Computed values

LAK on r2SCAN geometries predicts that an In atom (bonded to 5 O; 2.72 Å from the defect) at interstitial H (charge -1; as a hydroxyl; nearest metals In at 2.3 Å, Zn at 2.3 Å, Zn at 2.6 Å, In at 2.7 Å and In at 2.8 Å) in amorphous In-Ga-Zn oxide (In:Ga:Zn = 3:1:1) (remark: such values missed their lab check, which had only other elements; a learned potential made the glass; it may ionize in a larger cell; metals trap two of the electrons, and in HSE06 such forms are almost never as stable as charge +1; the sign means little, as η is near 1) has a ¹¹⁵In quadrupolar coupling constant C_Q of 217 MHz.

HISS gives C_O with added H near the a-Al2O3/a-InGa3Zn2O8 interface (5.9 Å into the a-InGa3Zn2O8 from interface 1) (remark: one site in one model; a metastable level in HSE06; the glass itself may hold the carrier; includes a wider rearrangement of the stack; the same calculation in HSE06 missed its lab check) a +3/+2 CTL referenced to the VBM of amorphous InGa3Zn2O8 of 3.67 eV.

rev-vdW-DF2 gives CHCCH* → CHCC* + H* on Al/Ru-terminated RuAl(110) (remark: this method missed its lab check) an activation energy from the adsorbed reactant of 0.60 eV.

HSE06-D3(BJ) on r2SCAN+rVV10 geometries predicts that a bilayer of MoSSe (S-Mo-Se from the bottom) on MoSSe (Se-Mo-S from the bottom) in AbA BcB stacking (under a vertical pressure of 2 GPa, sites lettered from the bottom, anions in capitals) (remark: not checked against measurements) has an electrostatic potential jump from the vacuum below to the vacuum above of -90.6 mV.

PBEsol gives BaTiO3 (barium titanate) [P4mm, #99] (tetragonal perovskite, uniaxial tension along [111], other stresses relaxed) (remark: the same calculation in r2SCAN missed its lab check; in r2SCAN the structure is unstable, or nearly so, even before it's strained; earlier instabilities weren't tested) an ideal tensile strength σ_ideal at the first Cauchy stress maximum of 13.6 GPa.

HSE06 ΔSCF on r2SCAN+rVV10 geometries gives a C atom (in C8H20N2OTa; bonded to 3 H and C; C-C 1.53 Å; one of 4 alike) of the adsorbed product of the step O-Ta(NtBu)(NEt2)2* + H2O → O-Ta(NtBu)(NEt2)(OH)* + HNEt2 (earlier: Ta(NtBu)(NEt2)3 binds at O-H and loses NEt2 as HNEt2) on amorphous Ta2O5 with 4.7 OH groups/nm² (areal coverage of 0.79 per square nanometer) (remark: its lab check passed, but had no case like this; one small patch, and a learned potential made the glass; the surface is metastable, as it has a lower form; the product may have lower forms) a C 1s core ionization energy (relative to the vacuum level of the surface with no adsorbate, calibrated using one experimental peak) of 288.94 eV.

optB88-vdW//rev-vdW-DF2 gives the reaction Ta((CH3)3CN)(N(CH3)2)3(NH)* → Ta((CH3)3CN)(N(CH3)2)2(NH)* + N(CH3)2* on N-terminated ε-TaN(10-11) (remark: the same calculation in rev-vdW-DF2 missed its lab check) an activation energy from the adsorbed reactant of 0.71 eV.

optB86b-vdW on r2SCAN geometries predicts that interstitial Sn in Mo2C [Pbcn] (remark: not checked against measurements) has a Sn defect formation energy (reference: elemental bulk Sn) of 7.36 eV.

transition-state theory on rev-vdW-DF2//r2SCAN+rVV10 predicts that the reaction H* + H* → H2(g) (recombinative desorption) at neighbouring atoms of two dimers in one row (Si-H and Si-H) on H-covered Ge(001)-2×1, with its top layer of Si (2.56 nm² cell) (remark: r2SCAN+rVV10 missed its lab check on barriers) has a log10 of the rate constant in s⁻¹ at 300 °C of -3.7, a log10 of the rate constant in s⁻¹ at 400 °C of -1.1 and a log10 of the rate constant in s⁻¹ at 500 °C of 0.9.

ωB97M-V/SMD//B3LYP-D4 with no outer waters predicts that [Ru(C3H4N2)2(H2O)4]³⁺(aq) + C3H4N2(aq) ⇌ [Ru(C3H4N2)3(H2O)3]³⁺(aq) + H2O (ligand, in any protonation state: imidazole) (remark: this method missed its lab check; the method's mean absolute error on like measurements is 9.3 log units) has a binding constant expressed as log10 K at 25 °C of 10.0 and a standard-state reaction Gibbs free energy (25 °C) of -57.1 kJ mol⁻¹.

RPBE ΔSCF on r2SCAN+rVV10 geometries predicts that a surface Ti atom (bonded to 8 Si, and to Cl and P of the adsorbate; 0.1 Å above the adsorbate-free surface's top heavy atom) beside reacted PCl3 (split into P (on Si and Ti) and 3 × Cl (on Ti)) on bare C54-TiSi2(001) (coverage 0.64 per nm²) (remark: its lab check passed, but had no case like this; the thin slab distorts; the surface is metastable, as it has a lower form; its calibration, in a metal, may not carry over; other products may be lower) has a Ti 2p3/2 BE (vs. EF, one-point calibration to experiment) of 454.29 eV.

LDA on r2SCAN+rVV10 geometries gives an MFM capacitor at V = 0 (film: Pca21 Hf0.5Zr0.5O2 (001), both electrodes: TiN (111) with N termination) (8 cation planes thick, ordered alloy, rock-salt TiN strained to fit the film, abrupt single-domain model, polarization counted from cubic fluorite, with 1/2 O added for each outermost cation at its top interface, at the top electrode) (remark: the same calculation in r2SCAN+rVV10 missed its lab check; an electrode reconstructed; includes any change in the interface's bonding) a switching-induced shift of the electron injection barrier (P away from minus toward the electrode) of 0.46 eV.

HISS predicts that the O-site F dopant in amorphous InGaZnO (In/Ga/Zn = 2/1/1) (former O site (originally 2 × Ga at 1.86/1.88 Å, 1 × Zn at 2.10 Å, 1 × In at 2.14 Å)) (remark: a learned potential made the glass; not checked against measurements; one site in one model; includes a lasting rearrangement of the glass) has a Fermi level, counted upwards from the conduction band minimum, at which the ion takes two electrons and parts into a neutral O vacancy and a distant ion (charge +1) of 0.39 eV.

PBE0-D3(BJ)//ωB97X-D3(BJ) gives the gas-phase dissociative ionization e⁻ + MnCp(CO)2(N2) → Mn(CO)2(N2) + Cp⁺ + 2 e⁻ (remark: the double hybrid and the other functionals disagree) a thermochemical threshold at 0 K of 12.26 eV.

HISS gives N on O's site near the interface of amorphous HfO2 on amorphous SiO2 (1.3 Å into the amorphous HfO2 from interface 1, at a site bonded to 3 Hf) (remark: one site in one model; includes a wider rearrangement of the stack; the same calculation in HSE06 missed its lab check) a +2/-1 CTL referenced to the VBM of amorphous HfO2 of 2.70 eV.

r²SCAN gives an O atom (bonded to 1 In and 2 Ga; 3.00 Å from the defect) at an O vacancy holding one H (charge -1; as H on metal; the missing O was bonded to 1 In, 1 Ga and 1 Zn; nearest metals Ga at 1.6 Å, In at 1.9 Å, Zn at 1.9 Å, Ga at 3.2 Å and In at 3.5 Å) in amorphous InGaZnO4 (cooled at 3 K/ps) (remark: not checked against measurements; a learned potential made the glass; metals trap two of the electrons, and in HSE06 such forms are almost never as stable as charge +1; includes a lasting rearrangement of the glass; without the cell's charged background, about 0.2 eV higher per unit of positive charge; with the core hole its sign may differ) an initial-state O 1s core-level shift (CLS) from the mean O binding energy in the defect-free film of -0.12 eV and an initial-state O 1s core-level binding energy shift relative to the same atom in the defect-free structure of 0.29 eV.

rev-vdW-DF2 gives the band of the antisymmetric C-H stretch of CH3 bonded to N (the lower in wavenumber of 2 such; 9 modes per cell) at the reacting site after the step S-H* + Hf(NMe2)4 → S-Hf(NMe2)3* + HNMe2 on (2×1)-reconstructed Ge(100) surface with each dimer capped by one SH and one H and all SH on the same side of the row (1.3 nm² surface cell) (remark: not checked against measurements; the product may have lower forms) an out-of-plane IR intensity per cell of 130 km/mol.

ωB97M-V/C-PCM//B3LYP-D4 predicts that the aqueous cleavage of the B-O bond of B(OH)2-OSi(OH)3 (a cluster model of borosilicate glass) by OH⁻ (2 further explicit waters, etchant at 1 mol/L, associative path) (remark: this method missed its lab check; in ωB97M-V/SMD it lies below a neighboring minimum, so is no barrier from that side) has a Gibbs free energy of TS2 (2 H transfers) relative to the separated reactants at 25 °C of 2.8 kJ mol⁻¹.

rev-vdW-DF2 gives a supported Sn2 cluster on the bare (10-10) facet of ZnO in the wurtzite (B4) structure (most stable structure located, not reacted with the substrate) (remark: the same calculation in r2SCAN+rVV10 missed its lab check; rests on an intact structure that is metastable against reacting with the surface) a per-atom dissociation energy of the supported cluster into isolated adatoms of 0.36 eV and a reaction energy for cluster(N) → cluster(N−1) + isolated adatom, all adsorbed of 0.72 eV.

ωB97X-D3(BJ) gives the reactant complex of the gas-phase protolysis Al(CH3CH(CH3)O)(CH3)(OH) + H2O → Al(CH3CH(CH3)O)(OH)2 + CH4 (S = 0) a ΔS(298 K, 1 bar) relative to separated reactants of -144.7 J/(mol K) and a q_Hirshfeld (first reactant fragment) of -0.24 e.

HSE06 ΔSCF on r2SCAN+rVV10 geometries predicts that a C atom (in C3H9ClSbSiTe; bonded to 3 H and Si; one of 3 alike) of the adsorbed product of the step O-SbCl2* + Te(SiMe3)2 → O-SbCl(Te(SiMe3))* + SiMe3Cl (earlier: SbCl3 binds at O-H and loses Cl as HCl) on α-cristobalite SiO2(101) slab with single (Q3) silanols at a coverage of 4.9 nm⁻² (areal coverage of 0.61 per square nanometer) (remark: not checked against measurements; the product may have lower forms; less sure, as electrons probably drifted into a level that the hole pulls down) has a core-level C 1s binding-energy shift (relative to C bonded to 3 H and Si in gaseous Te(SiMe3)2) of -0.32 eV.

DD-r2SCAN gives cadmium incorporated on the indium sublattice in c-indium oxide (on In bonded to 6 O at 2.19 Å on average, magnetization 2 μB per cell at charge +1 and 1 μB per cell at charge 0) (remark: the same atoms are lower as another defect; the carrier moves to other atoms on the way, and a lower barrier may exist; the host also self-traps holes; such barriers missed their lab check, and real ones can be far lower) a ΔEb for hole capture, q = 0 (classical, from potential energy curves along the configuration coordinate) of 0.03 eV and a Marcus-theory energy barrier to hole capture, initial charge 0 of 0.00 eV.

ωB97M-V/C-PCM//B3LYP-D4 predicts that SiF3(SiH(SiH3)2) + H2O → SiF3(OH) + SiH2(SiH3)2 (in water) (1 M undissociated species in pure water, implicit solvent only) (remark: checked against only a few measurements) has a ΔG of reaction (25 °C) of -116.3 kJ mol⁻¹.

r²SCAN gives an O atom (bonded to 2 In and 1 Ga; 3.11 Å from the defect) at an O vacancy (charge 0; the missing O was bonded to 3 In and 1 Ga; nearest metals Ga at 1.6 Å, In at 2.0 Å, In at 2.3 Å, In at 2.7 Å and Ga at 3.4 Å) in amorphous In-Ga mixed oxide with a molar In-to-Ga ratio of 3:1 (remark: such values missed their lab check; a learned potential made the glass; it may ionize in a larger cell) a ¹⁷O QCC (C_Q) of 4.02 MHz and a quadrupole asymmetry parameter η of 0.32.

HISS predicts that V_As near the HfO2/GaAs(001) interface (Ga-terminated GaAs) (interface 1, upper (001) surface of GaAs, cation-terminated, adjoining HfO2: site 7.6 Å within GaAs, bonded to 4 Ga) (remark: one site in one model; the defect moves or rebonds away from this site; the same calculation in HSE06 missed its lab check) has a trap energy ET − EV for the -1/-3 transition, with respect to the GaAs valence band of 1.27 eV.

PBEsol ΔSCF on r2SCAN+rVV10 geometries predicts that a Cl atom (in Cl4Mo; bonded to Mo; Cl-Mo 2.31 Å) of the adsorbed product of the step MoCl5 → MoCl4* + Cl* on pristine Au(111) (areal coverage of 0.86 per square nanometer) (remark: its lab check passed, but had no case like this; the real surface's full reconstruction is left out; the product may have lower forms) has a Cl 2p3/2 BE (vs. EF, one-point calibration to experiment) of 197.93 eV.

HSE06 ΔSCF on r2SCAN geometries gives a Ga atom (with a share of the trapped electrons; neighbours O at 1.86, 1.94 and 1.95 Å; nearest metal Ga at 2.53 Å; 1.42 Å from the defect) at an O vacancy with one H 2.6 Å away (charge -1; as H on metal; the missing O was bonded to 3 Ga; the metals nearest to the vacant site are Ga at 1.4 Å, Ga at 1.6 Å, Ga at 2.2 Å, Ga at 3.4 Å and Zn at 3.4 Å) in amorphous Ga-Zn mixed oxide with a molar Ga-to-Zn ratio of 2:1 (remark: not checked against measurements; a learned potential made the glass; metals trap two of the electrons; without the cell's charged background, about 0.2 eV higher per unit of positive charge) a ΔBE(Ga 2p) relative to the Ga mean in the defect-free film of -0.53 eV.

HSE06 gives near-interfacial V_O defect with one H atom added, a-La2O3 on a-SiO2 (6.1 Å into the a-La2O3 from interface 1) (remark: one site in one model; a nearby site is lower; a lower state of another sort isn't counted; a lower structure may be missing; the passivant doesn't stay bonded at the defect; its depth differs with its charge; not checked against measurements) a H binding energy relative to interstitial H 5.5 Å into a-La2O3, positive if bound, EF at the VBM of a-La2O3 of 0.08 eV.

TASK on r2SCAN geometries predicts that Ge-doped BAs (F-43m, 6.25% of As sites substituted, 2.3×10²¹ cm⁻³) (neutral dopants in a periodic supercell, undoped r2SCAN lattice parameters, without SOC) (remark: not checked against measurements) has a Fermi velocity relative to that of the undoped band, corrected for supercell zone folding of 0.99, a spectral weight of the unfolded band at the Fermi surface of 86 %, a fraction of the band's weight on germanium at the Fermi surface of 9.2 % and a band weight on replaced host atom (undoped, at FS) of 3.6 %.

HSE06 predicts that In on Ga's site next to a vacancy of N in wurtzite GaN [P63mc] (in its lowest form at each charge) (remark: not checked against measurements) has a hydrostatic strain-induced shift in formation energy for charge state q = 0 at ΔV/V = -1.5% of 78 meV, a hydrostatic strain-induced shift in formation energy for charge state q = 0 at ΔV/V = +1.5% of -86 meV, a formation energy at -2% (001) biaxial strain relative to the unstrained crystal, q = 0 of -63 meV, a formation energy at -1% strain under [100] uniaxial stress relative to the unstrained crystal, charge state 0, energetically most favourable orientation of -18 meV and a formation energy at +1% strain under [100] uniaxial stress relative to the unstrained crystal, charge state 0, energetically most favourable orientation of -14 meV.

PBEsol gives Cu6Sn5 [C2/c, #15] (η′-phase structure, axes b < c < a, β = 98°, in shear on (110) along [-110], other stresses relaxed) a true shear stress at a shear strain of 1.4% of 0.59 GPa, a true shear stress at a shear strain of 3.5% of 1.42 GPa, a true shear stress at a shear strain of 7% of 2.77 GPa, a true shear stress at a shear strain of 10.5% of 4.14 GPa, a true shear stress at a shear strain of 14% of 5.23 GPa and a true shear stress at a shear strain of 17.5% of 6.00 GPa.

binary-encounter-Bethe (BEB) theory on G0W0 levels//ωB97X-D3(BJ) predicts that gaseous WO2H2 (name: dihydridodioxotungsten) (remark: not checked against measurements) has a Maxwellian-averaged ionization rate coefficient at an electron temperature of 2 eV of 8.7e-17 m³/s, a Maxwellian-averaged ionization rate coefficient at an electron temperature of 3 eV of 1e-15 m³/s, a Maxwellian-averaged ionization rate coefficient at an electron temperature of 5 eV of 8.5e-15 m³/s and a Maxwellian-averaged ionization rate coefficient at an electron temperature of 10 eV of 5.1e-14 m³/s.